formula; method; remark; result
delafossite PtCoO2(0001)/orthorhombic Ag2GeO3(001) interface; r2SCAN+rVV10; this method failed a lab check: work of separation; work of separation 2.96 J/m^2
tetragonal TlInSe2(211)/B1 MgO(100) interface; r2SCAN+rVV10; -; "work of separation 0.51 J/m^2; shortest interatomic distance across the interface 2.22 Å; dipole potential step across the interface 1.08 eV"